DFT results

r2SCAN meta-GGA gives RhPdTe (Pnma) a Drude plasma energy ħΩ_p of 3.88 eV, a √⟨v_F²⟩ of 4.48 ×10⁵ m/s, a product of resistivity and mean free path of 15.6 ×10⁻¹⁶ Ω m², a lowest plasma frequency ω_p of 3.32 eV, a maximum Drude plasma frequency of 4.20 eV and a product of bulk resistivity and mean free path (ρ_0λ) along the optimal axis of 13.8 ×10⁻¹⁶ Ω m².

r2SCAN meta-GGA predicts that Sn6PdSr2 (Amm2) has a Drude plasma energy ħΩ_p of 4.56 eV, a √⟨v_F²⟩ of 7.97 ×10⁵ m/s, a product of resistivity and mean free path of 20.1 ×10⁻¹⁶ Ω m², a lowest plasma frequency ω_p of 1.79 eV, a maximum Drude plasma frequency of 5.64 eV and a product of bulk resistivity and mean free path (ρ_0λ) along the optimal axis of 13.7 ×10⁻¹⁶ Ω m².

r2SCAN meta-GGA predicts that PtMgCa2O6 (P2_1/c) has a Drude plasma energy ħΩ_p of 1.50 eV, a √⟨v_F²⟩ of 1.69 ×10⁵ m/s, a product of resistivity and mean free path of 40.1 ×10⁻¹⁶ Ω m², a lowest plasma frequency ω_p of 1.44 eV, a maximum Drude plasma frequency of 1.58 eV and a product of bulk resistivity and mean free path (ρ_0λ) along the optimal axis of 36.9 ×10⁻¹⁶ Ω m².

r2SCAN meta-GGA predicts that TiRhPtZn (I-4m2) has a Drude plasma energy ħΩ_p of 4.90 eV, a √⟨v_F²⟩ of 6.40 ×10⁵ m/s, a product of resistivity and mean free path of 13.4 ×10⁻¹⁶ Ω m², a lowest plasma frequency ω_p of 2.53 eV, a maximum Drude plasma frequency of 7.70 eV and a product of bulk resistivity and mean free path (ρ_0λ) along the optimal axis of 5.54 ×10⁻¹⁶ Ω m².

r2SCAN meta-GGA gives Li7Sn3 (P21/m) a Drude plasma energy ħΩ_p of 3.21 eV, a √⟨v_F²⟩ of 6.73 ×10⁵ m/s, a product of resistivity and mean free path of 33.8 ×10⁻¹⁶ Ω m², a lowest plasma frequency ω_p of 2.62 eV, a maximum Drude plasma frequency of 3.70 eV and a product of bulk resistivity and mean free path (ρ_0λ) along the optimal axis of 26.5 ×10⁻¹⁶ Ω m².

r2SCAN meta-GGA gives GaPtU (P-62m) a Drude plasma energy ħΩ_p of 1.24 eV, a √⟨v_F²⟩ of 1.48 ×10⁵ m/s, a product of resistivity and mean free path of 55.2 ×10⁻¹⁶ Ω m², a lowest plasma frequency ω_p of 1.14 eV, a maximum Drude plasma frequency of 1.28 eV and a product of bulk resistivity and mean free path (ρ_0λ) along the optimal axis of 51.7 ×10⁻¹⁶ Ω m².

r2SCAN meta-GGA predicts that SnGaAu4 (C2/m) has a Drude plasma energy ħΩ_p of 7.53 eV, a √⟨v_F²⟩ of 10.7 ×10⁵ m/s, a product of resistivity and mean free path of 9.73 ×10⁻¹⁶ Ω m², a lowest plasma frequency ω_p of 6.13 eV, a maximum Drude plasma frequency of 8.44 eV and a product of bulk resistivity and mean free path (ρ_0λ) along the optimal axis of 8.20 ×10⁻¹⁶ Ω m².

r2SCAN meta-GGA predicts that UAs2 (P4/nmm) has a Drude plasma energy ħΩ_p of 1.61 eV, a √⟨v_F²⟩ of 2.14 ×10⁵ m/s, a product of resistivity and mean free path of 49.1 ×10⁻¹⁶ Ω m², a lowest plasma frequency ω_p of 0.89 eV, a maximum Drude plasma frequency of 1.87 eV and a product of bulk resistivity and mean free path (ρ_0λ) along the optimal axis of 37.2 ×10⁻¹⁶ Ω m².

r2SCAN meta-GGA gives Ni6CrNb (Pmm2) a Drude plasma energy ħΩ_p of 1.65 eV, a √⟨v_F²⟩ of 1.33 ×10⁵ m/s, a product of resistivity and mean free path of 26.4 ×10⁻¹⁶ Ω m², a lowest plasma frequency ω_p of 1.33 eV, a maximum Drude plasma frequency of 1.92 eV and a product of bulk resistivity and mean free path (ρ_0λ) along the optimal axis of 21.7 ×10⁻¹⁶ Ω m².

r2SCAN meta-GGA gives ordered Ni3Ge0.2Si0.8 (P4/mmm) a Drude plasma energy ħΩ_p of 1.87 eV, a √⟨v_F²⟩ of 1.73 ×10⁵ m/s, a product of resistivity and mean free path of 28.3 ×10⁻¹⁶ Ω m², a lowest plasma frequency ω_p of 1.68 eV, a maximum Drude plasma frequency of 1.96 eV and a product of bulk resistivity and mean free path (ρ_0λ) along the optimal axis of 25.1 ×10⁻¹⁶ Ω m².

r2SCAN meta-GGA predicts that ZrRh2Sb (P6_3/mmc) has a Drude plasma energy ħΩ_p of 4.07 eV, a √⟨v_F²⟩ of 4.38 ×10⁵ m/s, a product of resistivity and mean free path of 15.1 ×10⁻¹⁶ Ω m², a lowest plasma frequency ω_p of 2.35 eV, a maximum Drude plasma frequency of 4.71 eV and a product of bulk resistivity and mean free path (ρ_0λ) along the optimal axis of 11.7 ×10⁻¹⁶ Ω m².

r2SCAN+rVV10 gives MoNb3SeS7 (R3m) a Drude plasma energy ħΩ_p of 1.55 eV, a √⟨v_F²⟩ of 1.84 ×10⁵ m/s, a product of resistivity and mean free path of 48.7 ×10⁻¹⁶ Ω m², a lowest plasma frequency ω_p of 0.48 eV, a maximum Drude plasma frequency of 1.87 eV and a product of bulk resistivity and mean free path (ρ_0λ) along the optimal axis of 33.4 ×10⁻¹⁶ Ω m².

r2SCAN meta-GGA gives CsCl-type CuGd a Drude plasma energy ħΩ_p of 4.70 eV, a √⟨v_F²⟩ of 5.94 ×10⁵ m/s and a product of resistivity and mean free path of 13.5 ×10⁻¹⁶ Ω m².

r2SCAN meta-GGA predicts that ordered Hf2NiAs0.5P0.5 (Pm) has a Drude plasma energy ħΩ_p of 2.99 eV, a √⟨v_F²⟩ of 3.30 ×10⁵ m/s, a product of resistivity and mean free path of 20.4 ×10⁻¹⁶ Ω m², a lowest plasma frequency ω_p of 1.79 eV, a maximum Drude plasma frequency of 4.30 eV and a product of bulk resistivity and mean free path (ρ_0λ) along the optimal axis of 11.1 ×10⁻¹⁶ Ω m².

r2SCAN meta-GGA predicts that Sn2ZnAu6 (Cmmm) has a Drude plasma energy ħΩ_p of 5.49 eV, a √⟨v_F²⟩ of 7.93 ×10⁵ m/s, a product of resistivity and mean free path of 14.2 ×10⁻¹⁶ Ω m², a lowest plasma frequency ω_p of 5.36 eV, a maximum Drude plasma frequency of 5.61 eV and a product of bulk resistivity and mean free path (ρ_0λ) along the optimal axis of 13.4 ×10⁻¹⁶ Ω m².

r2SCAN meta-GGA gives Al2Pd6B (Fm-3m) a Drude plasma energy ħΩ_p of 4.17 eV, a √⟨v_F²⟩ of 4.86 ×10⁵ m/s and a product of resistivity and mean free path of 15.5 ×10⁻¹⁶ Ω m².